Computed values

Mo2(PO4)3 in P-1 was studied in r2SCAN+U shifted to the HSE06 gap, where its n(0) equals 1.96, its clamped-ion dielectric permittivity ε(∞) equals 3.84, its refractive index at 589 nm equals 2.04, its long-wavelength Δn equals 0.118, its optical birefringence at 589 nm equals 0.157 and its optical absorption edge at 1 μm⁻¹ (direct transitions only) equals 1.69 eV.